Computed values

HSE06 on r²SCAN geometries gives an In atom (bonded to 5 O and 1 H; to 6 O without the defect; 2.27 Å from the defect) at an O vacancy holding one H (charge +1; as H on metal; the missing O was bonded to 4 In; nearest metals In at 1.9 Å, In at 2.4 Å, In at 2.4 Å, In at 2.8 Å and Zn at 3.5 Å) in amorphous In-Zn oxide (In:Zn = 2:1) (remark: such values missed their lab check, which had only other elements; a learned potential made the glass) a C_Q(¹¹⁵In) of 282 MHz.
r²SCAN predicts that an In atom (bonded to 6 O; 3.72 Å from the defect) at an O vacancy holding one H (charge +1; as H on metal; the missing O was bonded to 2 In and 2 Ga; nearest metals Ga at 1.9 Å, In at 2.3 Å, Ga at 2.5 Å, In at 2.8 Å and Ga at 3.6 Å) in amorphous mixed oxide of indium, gallium and zinc in the atomic proportions 2:3:1 (remark: such values missed their lab check, which had only other elements; a learned potential made the glass) has a C_Q(¹¹⁵In) of -265 MHz and an asymmetry parameter of the nuclear quadrupole interaction of 0.62.
HSE06 on r²SCAN geometries gives an In atom (bonded to 6 O; 3.90 Å from the defect) at an O vacancy holding one H (charge -1; as H on metal; the missing O was bonded to 3 In and 1 Ga; nearest metals Ga at 1.7 Å, In at 2.0 Å, In at 2.4 Å, In at 2.7 Å and In at 2.9 Å) in a-InGaO (In:Ga = 1:1) (remark: such values missed their lab check, which had only other elements; a learned potential made the glass; the structure isn't a minimum in HSE06; it may ionize in a larger cell; metals trap two of the electrons, and in HSE06 such forms are almost never as stable as charge +1; the sign means little, as η is near 1) a C_Q(¹¹⁵In) of -208 MHz.
LAK on r²SCAN geometries gives an In atom (bonded to 5 O and 1 H; to 6 O without the defect; 1.98 Å from the defect) at an O vacancy holding one H (charge +1; as H on metal; the missing O was bonded to 3 In; nearest metals In at 2.0 Å, In at 2.1 Å, In at 2.3 Å, Zn at 2.8 Å and Ga at 3.3 Å) in amorphous mixed oxide of indium, gallium and zinc in the atomic proportions 3:1:1 (remark: such values missed their lab check, which had only other elements; a learned potential made the glass; includes a lasting rearrangement of the glass) a C_Q(¹¹⁵In) of -185 MHz.